Simulation summary

Within r2SCAN+rVV10, hexafluoroacetylacetone (enol) adsorbed on TiN(111), with a full layer of O in the places of the next N (coverage 1.08 per nm², intact) (remark: an idealized termination; a bond of the surface opens) is found to have a shortest bond length between an C atom of the adsorbate and an Ti atom of the surface of 2.12 Å, a shortest bond length between an O atom of the adsorbate and an Ti atom of the surface of 1.88 Å, a largest change in carbon-oxygen bond length on adsorption of 0.138 Å, a largest change in carbon-carbon bond length on adsorption of -0.045 Å and a largest change in oxygen-hydrogen bond length on adsorption of -0.033 Å.